DFT results

NaAu₃ZrTe₄ (Ima2, No. 46) by vdW-DF3-opt2 → cell volume per atom 30.4 Å³/atom
In₇P₃As₃Sb (Imm2, No. 44) by r2SCAN → cell volume per atom 28.2 Å³/atom